DFT results

cubic Ni (space group Fm-3m, #225), Cd solute atom at the (111) surface, Cd adsorbed against a close-packed step (type B, triangular microfacet), adatom spacing 7.3 Å along the step, unreconstructed vicinal (332) with 11.3 Å terraces | DFT-PBEsol | height above the unrelaxed step edge 0.19 Å | offset from the unrelaxed step edge towards the lower terrace 2.26 Å | shortest Cd-Ni distance 2.61 Å
adsorbate-free (111) surface of CoSi2 with Si/Co/Si as its top three atomic layers, surface Co atom (bonded to 7 Si, and to Si of the adsorbate; 0.4 Å below the adsorbate-free surface's top heavy atom) beside intact adsorbed SiH2(NEt2)2, coverage 0.91 × 10¹⁴ cm⁻² | PBEsol ΔSCF on r2SCAN+rVV10 geometries (remark: its lab check passed, but had no case like this; partly dissociated, with a bond stretched by over 18%; its calibration, in a metal, may not carry over; at best metastable, as a reacted form is lower) | core-level Co 2p3/2 binding energy (from the Fermi level, calibrated to one measured line) 778.67 eV